Computed values

Q: What does hybrid DFT (HSE06) give for TiPtAg (P4/nmm)?
A: The formation energy is -0.6 eV per atom.

Task: estimate the SCAN+rVV10 result for LuPSeZr (No. 160).
Answer: formation energy -1.6 eV per atom

Task: estimate the hybrid DFT (HSE06) result for MgY2 (No. 123) (remark: doubtful: it includes the strain energy of another functional's geometry).
Answer: formation energy -0.1 eV per atom

Task: estimate the OFR2 result for CaAuZn2Ge (I4mm) (remark: doubtful: it includes the strain energy of another functional's geometry).
Answer: formation energy -0.5 eV per atom

Task: estimate the OFR2 result for LaRhTe (No. 216).
Answer: formation energy -1.2 eV per atom

Task: estimate the DFT (r2SCAN) result for Cl2I2RbSTa (No. 5).
Answer: formation energy -1.4 eV per atom

Q: What does hybrid DFT (HSE06) give for AsCa2HgN (No. 123)?
A: The formation energy is -0.6 eV per atom.

Task: estimate the DFT-PBEsol result for CuNb2Sn (No. 123).
Answer: formation energy -0.1 eV per atom

Q: What does DFT (r2SCAN) give for CuRu2W (No. 47)?
A: The formation energy is 0.1 eV per atom.

Task: estimate the DFT-PBEsol result for Cu8Co (I4/mmm).
Answer: formation energy 0.1 eV per atom

Q: What does PET-OMat-S (machine-learned potential) give for GaAlNSb (Cc)?
A: The formation energy is -0.3 eV per atom.

Q: What does PET-OMAD-S (machine-learned potential) give for In4Pt3 (No. 65)?
A: The formation energy is -0.4 eV per atom.

Q: What does hybrid DFT (HSE06) give for Nb3Se2Te4 (P3m1) (remark: doubtful: it includes the strain energy of another functional's geometry)?
A: The formation energy is -0.7 eV per atom.

Q: What does MACE-MPA-0+D3(BJ) (machine-learned potential) give for SeTe5Zn6 (No. 146)?
A: The formation energy is -0.4 eV per atom.

Task: estimate the hybrid DFT (HSE06) result for AsIn4N3 (No. 156) (remark: doubtful: it includes the strain energy of another functional's geometry).
Answer: formation energy 0.1 eV per atom

Task: estimate the PET-OMat-S (machine-learned potential) result for Mg2LaPd2 (I4/mmm).
Answer: formation energy -0.7 eV per atom

Task: estimate the r2SCAN+D3(BJ)-ATM result for In3N7Sc4 (No. 71) (remark: doubtful: it includes the strain energy of another functional's geometry).
Answer: formation energy -1.2 eV per atom

Q: What does DFT-PBEsol give for C3HfSi2 (No. 44)?
A: The formation energy is -0.1 eV per atom.

Experiment gives AlCu3 (phase not stated) a formation enthalpy of -16.8 kcal/mol, or -0.182 eV/atom (298 K).
Q: What does DFT-PBEsol give for L12 AlCu3 (No. 221)?
A: The formation energy is -0.2 eV per atom.

Task: estimate the optPBE-vdW result for ordered MgAl0.25Ga0.75AsO (No. 1).
Answer: formation energy -1.4 eV per atom

Task: estimate the MS-B86bl result for ZrNiGe (P63mc).
Answer: formation energy -0.8 eV per atom

Measurements on LaN (Fm-3m) find a formation enthalpy of -72 kcal/mol (298 K).
Q: What does DFT (LDA) give for LaN (P63/mmc)?
A: The formation energy is -1.5 eV per atom.

Task: estimate the DFT (LDA) result for AlO6Sr2Ti (No. 225).
Answer: formation energy -3.3 eV per atom

Task: estimate the rev-vdW-DF2 result for AuInZr (No. 187) (remark: doubtful: the cell's symmetry or starting geometry may have kept it from a lower structure).
Answer: formation energy -0.4 eV per atom

Task: estimate the DFT (LDA) result for Cu2GeMgSe2Te2 (No. 42).
Answer: formation energy -0.3 eV per atom

Q: What does SCAN give for AuCuK2Te2 (No. 187) (remark: doubtful: it includes the strain energy of another functional's geometry)?
A: The formation energy is -0.7 eV per atom.

Task: estimate the DFT-PBEsol result for VTaGe4 (C2/m).
Answer: formation energy -0.2 eV per atom

Task: estimate the DFT (r2SCAN) result for ScGaO3 (Pcca).
Answer: formation energy -2.9 eV per atom

Q: What does r2SCAN+rVV10 give for As3Au2Ba3Pt (No. 155) (remark: doubtful: it includes the strain energy of another functional's geometry)?
A: The formation energy is -1.1 eV per atom.

Q: What does PET-OMat-S (machine-learned potential) give for BBi5Ga3In (No. 160)?
A: The formation energy is 0.3 eV per atom.

Q: What does PET-OMat-S (machine-learned potential) give for Al3Sc4 (No. 191)?
A: The formation energy is -0.3 eV per atom.

Task: estimate the PET-OMat-S (machine-learned potential) result for CsI6InTlY (No. 146).
Answer: formation energy -1.2 eV per atom